{"compound": "bare Ir(111)", "system": "surface Ir atom (bonded to 9 Ir, and to C of the adsorbate; 0.1 Å above the adsorbate-free surface's top heavy atom) beside the adsorbed product of the step OMe* → O* + CH3* (earlier: OMe is adsorbed alone), coverage 0.98 per nm²", "method": "r²SCAN ΔSCF on r²SCAN+rVV10 geometries", "remark": "the product may have lower forms", "binding energy of the Ir 4f7/2 photoemission line (zero at the Fermi level, calibrated using one measured line) [eV]": 60.43, "E_B(Ir 4f7/2) − E_B(substrate Ir 4f7/2) [eV]": -0.38, "initial-state Ir 4f7/2 chemical shift referenced to the substrate signal [eV]": -0.48, "Ir 4f7/2 core-level shift from the substrate line (final-state part only) [eV]": 0.10}